We ran PET-OMAD-S (machine-learned potential) on a neutral In vacancy (site 1 of 3) in In5Sn3 [P4/mmm] (32-atom cell, Sn-rich) (remark: doubtful: it relaxed to a cell whose proportions differ from the given one's by over 8%) and found that its ΔEf is 0.42 eV.